DFT results

rock-salt MgO, (001) film clamped to the lattice of TiN, space group Fm-3m, pseudocubic axes a ≤ b, single domain at 0 K and fixed strain by DFT-PBEsol (remark: not checked against measurements; functionals give different space groups; r2SCAN+rVV10 misses the rise in permittivity seen in real (Be,Mg)O films) -> directionally averaged static relative permittivity εr 10.0, out-of-plane static κ 10.3, a-axis static dielectric constant 9.92, static relative permittivity along the b axis 9.92, static dielectric tensor component εcc 10.3
perovskite-type SrTiO₃ in which hafnium replaces 1 of the titanium atoms in 8 formula units, stress-free, space group R3, pseudocubic axes a ≤ b ≤ c, single domain at 0 K and fixed strain by DFT (LDA) (remark: the same calculation in r2SCAN+rVV10 missed its lab check; the cell is polar, so this may be a frozen ferroelectric's response; omits the quantum motion that keeps real SrTiO3 non-polar) -> directionally averaged static relative permittivity εr 128, a-axis static dielectric constant 128, static relative permittivity along the b axis 128, static dielectric tensor component εcc 128
ZrO₂:Ca (Pca2₁, 9.38% cation-site substitution, 4.69% of O sites vacant for charge balance), zero pressure, one Zr₂₉Ca₃O₆₁ SQS by r2SCAN+rVV10 (remark: the polar phase is strongly distorted) -> mean static dielectric constant at fixed strain 27.4, static dielectric tensor component ε11 at fixed strain, with 1 along the long axis a 24.3, low-frequency dielectric constant along [010], clamped cell 26.2, static dielectric constant along the polar c axis at fixed strain 31.8
polar Pca2₁ phase of ZrO₂ with 3.12 cat.% Lu and 3.12 cat.% Nb, zero pressure, one Zr₃₀LuNbO₆₄ SQS by DFT-HSE06 -> mean static dielectric constant at fixed strain 25.2, static dielectric tensor component ε11 at fixed strain, with 1 along the long axis a 21.3, low-frequency dielectric constant along [010], clamped cell 27.3, static dielectric constant along the polar c axis at fixed strain 27.1
polar orthorhombic (Pca21) ZrO₂, (101)-oriented film, +1% biaxial strain by DFT-PBEsol (remark: not checked against measurements) -> mean static dielectric constant at fixed strain 27.5, static dielectric constant perpendicular to the film plane at constant strain 25.4, average high-frequency dielectric constant ε∞ 5.52, static dielectric tensor component ε11 at fixed strain, with 1 along the long axis a 23.1, low-frequency dielectric constant along [010], clamped cell 31.0, static dielectric constant along the polar c axis at fixed strain 28.5
tetragonal (P42/nmc) ZrO2 with Y on 12.5% of the cation sites and compensating vacancies on 3.12% of the O sites, with the dopants filling adjacent cation planes in turn, normal to the polar phase's b axis, stress-free, Zr28Y4O62 cell by DFT-r2SCAN (remark: the same calculation in r2SCAN+rVV10 missed its lab check; the tetragonal cell is distorted, and is tetragonal only on average) -> mean static dielectric constant at fixed strain 34.8, smallest principal component of the clamped static dielectric tensor 27.8, intermediate principal static dielectric constant at constant strain 38.2, highest principal static relative permittivity at constant strain 38.4
monoclinic (P21/c) Hf0.5Zr0.5O2 with Ba on 3.12% of the cation sites and compensating vacancies on 1.56% of the O sites, clamped to the polar phase's (001) plane at 0% biaxial strain, in its own lowest orientation, one quasi-random Zr16Hf15BaO63 cell by DFT-PBEsol (remark: not checked against measurements) -> mean static dielectric constant at fixed strain 19.8, clamped static out-of-plane κ for the long axis along the film normal and the 2-fold axis in the film plane 16.7, average high-frequency dielectric constant ε∞ 5.15, smallest principal component of the clamped static dielectric tensor 16.3, intermediate principal static dielectric constant at constant strain 21.5, highest principal static relative permittivity at constant strain 21.6
tetragonal (P42/nmc) HfO2 with In on 6.25% of the cation sites and compensating vacancies on 1.56% of the O sites, clamped to the polar phase's (111) plane at +2% biaxial strain, in its own lowest orientation, one quasi-random Hf30In2O63 cell by DFT (LDA) (remark: the same calculation in r2SCAN+rVV10 missed its lab check; the tetragonal cell is distorted, and is tetragonal only on average) -> mean static dielectric constant at fixed strain 31.5, clamped static out-of-plane κ for a fourfold axis about 55° to the film normal 26.7, smallest principal component of the clamped static dielectric tensor 19.6, intermediate principal static dielectric constant at constant strain 33.2, highest principal static relative permittivity at constant strain 41.8
Ti-substituted Pca2₁ Hf₀.₅Zr₀.₅O₂, 6.25% of cation sites, (111) growth plane, 0% biaxial strain, disorder represented by a single quasi-random Hf₁₅Zr₁₅Ti₂O₆₄ supercell by DFT-r2SCAN (remark: not checked against measurements) -> mean static dielectric constant at fixed strain 26.3, static dielectric constant perpendicular to the film plane at constant strain 25.9, average high-frequency dielectric constant ε∞ 4.99, static dielectric tensor component ε11 at fixed strain, with 1 along the long axis a 22.2, low-frequency dielectric constant along [010], clamped cell 28.5, static dielectric constant along the polar c axis at fixed strain 28.0
t-phase ZrO₂ (space group P42/nmc) with 3.12 cation% Y and 3.12 cation% V, zero pressure, one Zr₃₀YVO₆₄ SQS by DFT (LDA) (remark: the same calculation in r2SCAN+rVV10 missed its lab check) -> mean static dielectric constant at fixed strain 33.2, smallest principal component of the clamped static dielectric tensor 26.9, intermediate principal static dielectric constant at constant strain 36.3, highest principal static relative permittivity at constant strain 36.5
tetragonal (P42/nmc) ZrO2 with Gd on 3.12% of the cation sites and F on 1.56% of the anion sites, stress-free, one quasi-random Zr31GdO63F cell by DFT-PBEsol (remark: the same calculation in r2SCAN+rVV10 missed its lab check) -> mean static dielectric constant at fixed strain 52.7, smallest principal component of the clamped static dielectric tensor 19.9, intermediate principal static dielectric constant at constant strain 66.3, highest principal static relative permittivity at constant strain 72.0
polar orthorhombic (Pca2_1) ZrO₂, Al on 6.25% of cation sites, Y on 6.25% of cation sites, compensating O vacancies on 3.12% of O sites, zero pressure, one Zr₂₈Al₂Y₂O₆₂ SQS by DFT-r2SCAN (remark: a more distorted form of the stress-free polar phase is lower) -> mean static dielectric constant at fixed strain 26.0, static dielectric tensor component ε11 at fixed strain, with 1 along the long axis a 20.4, low-frequency dielectric constant along [010], clamped cell 28.2, static dielectric constant along the polar c axis at fixed strain 29.5
P42/nmc tetragonal HfO₂, B on 6.25% of cation sites, compensating O vacancies on 1.56% of O sites, zero pressure, one Hf₃₀B₂O₆₃ SQS by r2SCAN+rVV10 (remark: this method missed its lab check; the tetragonal cell is distorted, and is tetragonal only on average) -> mean static dielectric constant at fixed strain 28.1, smallest principal component of the clamped static dielectric tensor 19.8, intermediate principal static dielectric constant at constant strain 28.8, highest principal static relative permittivity at constant strain 35.6
perovskite-type SrTiO₃ in which barium replaces 3 of the strontium atoms in 4 formula units, lowest arrangement found, (111) film at -2% biaxial strain, space group Pm, pseudocubic axes a ≤ b ≤ c, single domain at 0 K and fixed strain by DFT-PBEsol (remark: the same calculation in r2SCAN+rVV10 missed its lab check; functionals disagree over twofold along one direction; functionals disagree on how polar it is; for one orientation of the dopants; the cell is polar, so this may be a frozen ferroelectric's response; omits the quantum motion that keeps real SrTiO3 non-polar) -> directionally averaged static relative permittivity εr 101, out-of-plane static κ 81.3, a-axis static dielectric constant 106, static relative permittivity along the b axis 99.0, static dielectric tensor component εcc 99.0
polar orthorhombic (Pca21) ZrO2 with La on 12.5% of the cation sites and compensating vacancies on 3.12% of the O sites, with the dopants filling adjacent cation planes in turn, normal to the polar phase's a axis, stress-free, Zr28La4O62 cell by DFT-PBEsol (remark: a more distorted form of the stress-free polar phase is lower) -> mean static dielectric constant at fixed strain 32.6, static dielectric tensor component ε11 at fixed strain, with 1 along the long axis a 25.5, low-frequency dielectric constant along [010], clamped cell 34.8, static dielectric constant along the polar c axis at fixed strain 37.5
P42/nmc Zr:HfO₂ (75% Zr on the cation sublattice, dopants filling adjacent (100) cation planes in sequence, indexed in the polar-phase cell), Zr₂₄Hf₈O₆₄ cell at its equilibrium lattice parameters by r2SCAN+rVV10 (remark: this method missed its lab check; functionals disagree widely) -> mean static dielectric constant at fixed strain 56.3, smallest principal component of the clamped static dielectric tensor 17.8, intermediate principal static dielectric constant at constant strain 74.6, highest principal static relative permittivity at constant strain 76.3